Computed values

Within N12, tetragonal Ni₂PdPt₂Ru in I4̄m2, no. 119 is found to have a density of states N(E) averaged over approximately EF ± 0.4 eV of 1.535 states/eV per atom and a maximum local spin moment of 0.000 Bohr magnetons.
Within v2-sregTM, a neutral Ga vacancy in Ti6Ga2N in P4/mmm (36-atom cell) is found to have a density of states N(E) averaged over approximately EF ± 0.4 eV of 1.006 states/eV per atom.
Within rVV10, the point defect Ti(Hf) in cubic Fe₄HfPt in F4̄3m, no. 216 (1/4 substitution) is found to have a density of states N(E) averaged over approximately EF ± 0.4 eV of 1.012 states/eV per atom, a spin polarisation of the electronic states near the Fermi level of -16.90 %, a net spin magnetization integrated over the cell of 29.18 Bohr magnetons and a maximum local spin moment of 1.865 Bohr magnetons.
Within r²SCAN+D3(BJ), the point defect Cl(Se) (next to 3 W) in rhombohedral S₂Se₂TaW in R3m, no. 160 (1/8 substitution) (remark: doubtful: the average over energy may be far from the value at the Fermi level itself, and can even change the other way) is found to have a density of states N(E) averaged over approximately EF ± 0.4 eV of 0.380 states/eV per atom.
hexagonal CuPt₃Y₂ in P6₃/mmc, no. 194 was studied in r²SCAN+SOC, where its density of states N(E) averaged over approximately EF ± 0.4 eV equals 0.414 states/eV per atom.
Within AM05, Sn3Te in P4/mmm is found to have a density of states N(E) averaged over approximately EF ± 0.4 eV of 0.455 states/eV per atom.
Within TASK, Mg3AuN in Pm-3m is found to have a density of states N(E) averaged over approximately EF ± 0.4 eV of 0.277 states/eV per atom.
A neutral Sb-on-Y antisite (next to 1 Ge, 2 Sb and 3 Se) in Y6Ge2SbSe3 in P-1 (36-atom cell) was studied in DFT-PBEsol, where its density of states N(E) averaged over approximately EF ± 0.4 eV equals 0.231 states/eV per atom.
Y2Ni3ZnGe4 in P-4m2 was studied in DFT (LDA), where its density of states N(E) averaged over approximately EF ± 0.4 eV equals 0.417 states/eV per atom.
Within DFT (LDA), trigonal S₃Sn₂Te in P3m1, no. 156 is found to have a density of states N(E) averaged over approximately EF ± 0.4 eV of 0.243 states/eV per atom.
Within DFT-PBEsol, the neutral point defect V(Se) in tetragonal AsLa₂Se in I4₁/amd, no. 141 (32-atom simulation cell) is found to have a density of states N(E) averaged over approximately EF ± 0.4 eV of 0.496 states/eV per atom.
Within DFT-PBEsol, monoclinic GePt₆Si in Cm, no. 8 is found to have a density of states N(E) averaged over approximately EF ± 0.4 eV of 0.350 states/eV per atom and an enthalpy of mixing ΔH_mix from the C2/m end members Pt₃Si and Pt₃Ge of 4.402 meV/atom.